Q: What does HSE give for TeSe3 in P3121?
A: The theoretical E_g (direct) is 1.37 eV.